First-principles data

surface-bound HCOO on the (100) facet of rhodium, surface cell area 1.16 nm²
functional: RPBE//rev-vdW-DF2
adsorbate formation energy, averaged over all adsorbates at 8.6/nm², with respect to H2O(g), CH4(g) and H2(g): 2.62 eV
adsorbate formation energy, averaged over all adsorbates at 10.3/nm², with respect to H2O(g), CH4(g) and H2(g): 3.08 eV

adlayer of iPr-amd on Al/Cu-terminated η2-CuAl(001) (axes b < c < a), 1.48 nm² cell, iPr-amd: N,N'-diisopropylacetamidinate
functional: rev-vdW-DF2
remark: not checked against measurements
adsorbate formation energy, averaged over all adsorbates at 0.7/nm², with respect to CH4(g), NH3(g) and H2(g): 4.52 eV
adsorbate formation energy, averaged over all adsorbates at 1.4/nm², with respect to CH4(g), NH3(g) and H2(g): 4.48 eV
adsorbate formation energy, averaged over all adsorbates at 2.0/nm², with respect to CH4(g), NH3(g) and H2(g): 5.08 eV

layer of adsorbed CH3C on the Al/Cu-terminated (101) facet of θ-CuAl2, surface cell area 1.41 nm²
functional: rev-vdW-DF2
remark: not checked against measurements; the surface itself rearranges
mean energy of formation per adsorbate from CH4(g) and H2(g) at 2.8 per nm²: 2.37 eV
mean energy of formation per adsorbate from CH4(g) and H2(g) at 4.3 per nm²: 2.37 eV
mean energy of formation per adsorbate from CH4(g) and H2(g) at 5.7 per nm²: 2.36 eV
mean energy of formation per adsorbate from CH4(g) and H2(g) at 8.5 per nm²: 2.48 eV
mean energy of formation per adsorbate from CH4(g) and H2(g) at 9.9 per nm²: 2.59 eV